Computed values

1. monoclinic B2NbNi2W [No. 11]: DFT-PBE net magnetic moment 0.00 μB per atom
2. orthorhombic HgLi2O2 [No. 70]: DFT-r2SCAN net magnetic moment 0.00 μB per atom